Computed values

HISS run on monoclinic InGaZnO₄ (P2/m, #10), Sn–H defect pair (Sn_Ga–Hᵢ), cation-ordered cell, M = 1 μB at charge +1, M = 0 μB at charge 0, metastable structure in charge state 0 (remark: one charge is never the lowest (negative U); the pair isn't bound at some charges; this method missed its lab check) finished: (+/0) CTL above the VBM = 3.15 eV, (+/0) CTL below the CBM = 0.89 eV
HSE06 hybrid DFT run on Al adatom on free-standing monolayer 2H-MoS₂ (remark: depends on the cell's size; such values missed their lab check) finished: (+/0) CTL above the VBM = 1.70 eV, (+/0) CTL below the CBM = 0.52 eV, (+1/0) charge transition level relative to the vacuum level = -4.67 eV
HSE06 hybrid DFT run on Cl on S's site in free-standing monolayer GaS (remark: such values missed their lab check) finished: (+/0) CTL above the VBM = 2.17 eV, (+/0) CTL below the CBM = 1.07 eV, (+1/0) charge transition level relative to the vacuum level = -4.61 eV, (0/-) CTL above the VBM = 2.39 eV, (0/-) CTL below the CBM = 0.84 eV, (0/-1) charge transition level relative to the vacuum level = -4.38 eV
r2SCAN+rVV10 with HSE06 band edges run on hexagonal BN, Mg on the B site (remark: the host's gap may be too narrow; this method missed its lab check) finished: (+/0) CTL above the VBM = 1.25 eV, (+/0) CTL below the CBM = 4.27 eV, (0/-) CTL above the VBM = 2.23 eV, (0/-) CTL below the CBM = 3.28 eV
DD-r2SCAN run on sinoite (Si₂N₂O), Sn on the Si site, spin magnetic moments of 1 and 0 μB in charge states -1 and -2, respectively (remark: one charge is never the lowest (negative U)) finished: (-/2-) CTL above the VBM = 5.46 eV, (-/2-) CTL below the CBM = 2.59 eV
G₀W₀@r2SCAN + r2SCAN relaxation energies run on alpha-Si₃N₄, Pt on the Si site, Wyckoff position 6c, coordinated by 4 N at an average distance of 1.74 Å (remark: spin-orbit coupling matters here, and is left out; less sure for a partly filled d or f shell; an unsure finite-size correction; the host's gap may be too narrow; not converged with the cell's size; not checked against measurements) finished: (2-/3-) CTL above the VBM = 4.54 eV, (3-/4-) CTL above the VBM = 4.83 eV
r2SCAN with HSE06 band edges run on zinc-blende AlAs (F-43m), F on As's site finished: (2+/0) CTL above the VBM = 0.86 eV, (2+/0) CTL below the CBM = 1.23 eV
G₀W₀@r2SCAN + r2SCAN relaxation energies run on tetragonal perovskite BaTiO₃, N on the O site, Wyckoff position 2c, coordinated by 2 Ti at an average distance of 1.99 Å (remark: the perfect host is probably unstable at 0 K; the host's gap is unsure; not converged with the cell's size; not checked against measurements) finished: (0/-) CTL above the VBM = 1.26 eV
dielectric-dependent range-separated hybrid r2SCAN run on Ti on an outer site of S in free-standing monolayer TiS3 (remark: such values missed their lab check) finished: (2+/+) CTL above the VBM = 0.20 eV, (2+/+) CTL below the CBM = 1.31 eV, (+2/+1) charge transition level relative to the vacuum level = -5.83 eV, (+/0) CTL above the VBM = 0.77 eV, (+/0) CTL below the CBM = 0.73 eV, (+1/0) charge transition level relative to the vacuum level = -5.25 eV
dielectric-dependent range-separated hybrid r2SCAN run on Cd_W defect in a free-standing 2H-WSe₂ monolayer (remark: such values missed their lab check) finished: (-/2-) CTL above the VBM = 2.42 eV, (-/2-) CTL below the CBM = 0.15 eV, (-1/-2) charge transition level relative to the vacuum level = -3.34 eV
DD-RSH-CAM run on anosovite-type Ta₃N₅, Mo at an interstitial site (remark: a lower state may be missing; less sure for a partly filled d or f shell; this method missed its lab check) finished: (4+/2+) CTL above the VBM = 1.50 eV, (4+/2+) CTL below the CBM = 0.80 eV
r2SCAN meta-GGA run on monoclinic Ga₂O₃, H–H defect pair (Hᵢ–Hᵢ), lowest-energy configuration for each charge state (remark: the pair may not be bound; not checked against measurements) finished: (2+/0) CTL above the VBM = 2.93 eV, ∂(ε(+2/0) − E_VBM)/∂P = 4 meV/GPa, pressure coefficient of the (+2/0) transition level relative to the conduction band, as depth below the CBM = 41 meV/GPa
r2SCAN+rVV10 with HSE06 band edges run on wurtzite CdS (P63mc), B on S's site finished: (3+/+) CTL above the VBM = 0.78 eV, (3+/+) CTL below the CBM = 1.44 eV, (+/-) CTL above the VBM = 1.78 eV, (+/-) CTL below the CBM = 0.45 eV
HSE06 hybrid DFT run on a-InGaZnO (In:Ga:Zn = 5:1:3) with one O atom replaced by N, O site originally coordinated by Ga (1.79 Å), Zn (1.88 Å) and In (2.10 Å) (remark: a learned potential made the glass; not checked against measurements, and a related check on crystals missed; one site in one model) finished: (+/-) CTL above the VBM = 2.12 eV
DD-r2SCAN run on monoclinic HfO₂ (P2₁/c, #14), Cu at an interstitial site, spin magnetic moments of 0 and 1 μB in charge states +1 and 0, respectively (remark: one charge is never the lowest (negative U)) finished: (+/0) CTL above the VBM = 5.53 eV, (+/0) CTL below the CBM = 1.05 eV
r2SCAN+rVV10 with HSE06 band edges run on monoclinic As₂Se₃ (P2₁/c, #14), B at an interstitial site (remark: a lower state may be missing) finished: (+/0) CTL above the VBM = 1.00 eV, (+/0) CTL below the CBM = 1.00 eV, (0/-) CTL above the VBM = 1.27 eV, (0/-) CTL below the CBM = 0.73 eV